First-principles data

clean NiSi(010) slab (Miller indices referred to the Pnma cell with b shortest), Ni atom (bonded to 8 C) of intact adsorbed NiCp2, adsorbate coverage of 0.89 per nm²; RPBE ΔSCF on r²SCAN+rVV10 geometries (remark: its lab check passed, but had no case like this; the thin slab distorts; the surface is metastable, as it has a lower form; partly dissociated, with a bond stretched by over 18%; its calibration, in a metal, may not carry over; a charge-transfer final state, so the main line may lie higher; less sure for a transition metal in a compound); E_B(Ni 2p3/2) (E_F = 0, calibrated to one experimental line) 853.23 eV
bare NiAl(110), surface Ni atom (bonded to H, 6 Al and 4 Ni, and to Si of the adsorbate; 0.1 Å above the adsorbate-free surface's top heavy atom; one of 2 alike) beside intact adsorbed SiH3Cl, coverage 1.08 per nm²; PBEsol ΔSCF on r²SCAN+rVV10 geometries (remark: its lab check passed, but had no case like this; partly dissociated, with a bond stretched by over 18%; at best metastable, as a reacted form is lower); E_B(Ni 2p3/2) (E_F = 0, calibrated to one experimental line) 853.35 eV; Ni 2p3/2 core-level shift with respect to the substrate line 0.48 eV
adsorbate-free Ru(0001), Ni atom (in C3NiO3; bonded to 3 C, and to 3 Ru of the surface) of the adsorbed product of the step Ni(CO)4 → Ni(CO)3* + CO*, adsorbate coverage of 0.99 per nm²; RPBE ΔSCF on r²SCAN+rVV10 geometries (remark: its lab check passed, but had no case like this; its calibration, in a metal, may not carry over; the product may have lower forms; less sure for a transition metal in a compound); E_B(Ni 2p3/2) (E_F = 0, calibrated to one experimental line) 852.66 eV
gaseous bis(1-dimethylamino-2-propoxo)nickel (Ni(dmap)2), Ni atom (bonded to 2 O and 2 N), single molecule in vacuum; HSE06 ΔSCF on r²SCAN+rVV10 geometries (remark: its lab check passed, but lacked some of these elements; its calibration, in a metal, may not carry over; functionals disagree widely; less sure for a transition metal in a compound); binding energy E_b of the nickel 2p3/2 level with respect to the vacuum level on a scale anchored to one measured peak 860.19 eV